r2SCAN+U predicts that BaFe3O12Ti4 [Im-3] has a calculated Eg^dir of 1.52 eV. r2SCAN+U+rVV10 predicts that Ni2MnCl6 [C2/m] has a calculated Eg^dir of 2.89 eV.